{"formula": "AlGa3P4", "sg": "P-43m", "xc": "PBE", "energy relative to the composition-weighted average of GaP and AlP in their F-43m forms [meV/atom]": 2.525}